{"formula": "rock-salt SnSb", "sg": "Fm-3m", "xc": "LDA", "bulk elastic modulus [GPa]": 61}